Computed values

According to r2SCAN+rVV10, elpasolite Cs2NaLaCl6 (No. 225) has a bulk modulus K of 23 GPa.

According to DFT (r2SCAN), Sr2Au4GaSi3 (No. 115) has an average atomic basin volume of strontium from Bader analysis of 17.9 Å3, an average atomic basin volume of gold from Bader analysis of 25.0 Å3, an average atomic basin volume of gallium from Bader analysis of 16.0 Å3 and an average atomic basin volume of silicon from Bader analysis of 16.7 Å3.